C6H2F4 in P21/c, at 2 GPa
functional: r2SCAN+D3(BJ)
longest F–X distance (X = first-shell neighbor): 1.342 Å
relative volume change: -10.76 %

C₁₀H₄F₃NO₂S in P2₁/c, at 2 GPa
functional: r2SCAN+D3(BJ)
longest F–X distance (X = first-shell neighbor): 1.353 Å
relative volume change: -10.42 %

C₂F₆Hg₂O₆S₂ in P-1, at 3 GPa
functional: r2SCAN+D3(BJ)
longest F–X distance (X = first-shell neighbor): 1.332 Å
relative volume change: -12.54 %

Nb2SbO7F in Cmmm, +3% biaxial strain in the (001) plane
functional: DFT-HSE06
longest F–X distance (X = first-shell neighbor): 2.184 Å
perpendicular strain ε⊥ along the (001) normal: -0.473 %

C₄Br₂F₆Te in C2/c, at 6 GPa
functional: HSE06+D3
longest F–X distance (X = first-shell neighbor): 1.334 Å
relative volume change: -25.86 %

monoclinic ScOF in P21/c, +2% biaxial strain in the (001) plane
functional: DFT-r2SCAN
longest F–X distance (X = first-shell neighbor): 2.270 Å
perpendicular strain ε⊥ along the (001) normal: -1.315 %

Sn₄Se₃SC₄N₄F₄ in Pm, -1.5% biaxial strain in the (001) plane
functional: r2SCAN+rVV10
longest F–X distance (X = first-shell neighbor): 2.533 Å
perpendicular strain ε⊥ along the (001) normal: 2.491 %

PtNO₂F₆ in Cmmm, +1.6% uniaxial strain along [010]
functional: r2SCAN+D3(BJ)
longest F–X distance (X = first-shell neighbor): 1.911 Å
average strain perpendicular to the loading direction: -0.530 %